DFT-r2SCAN predicts that Sc6AsP2Sb3 in C2/m ((010) biaxial strain, ε = -0.5%) has a calculated band gap of 0.00 eV. HSE06+D3(BJ) predicts that ZrSeTe in P21/m (at 4 gigapascals) has a calculated band gap of 0.00 eV. DFT-PBEsol gives Nb3Co3GeSi2 in P-6 a calculated band gap of 0.00 eV. MN12-SX gives C5As4 in R3c (at 6 GPa) a calculated band gap of 0.00 eV.